When the reaction O-SiH2(NEt2)* + OH → O-SiH(NEt2)(OH)* + H (ligand's substitution by a radical; following O-H* + SiH2(NEt2)2 → O-SiH2(NEt2)* + HNEt2; the grafted Si is bonded to one O of the surface) on α-cristobalite SiO2(101) with 4.9 single silanols per nm² (1.63 nm² cell) is calculated with RPBE//r2SCAN+rVV10 (remark: not checked against measurements; includes a rearrangement after desorption), the desorption energy of the gaseous product is -0.07 eV.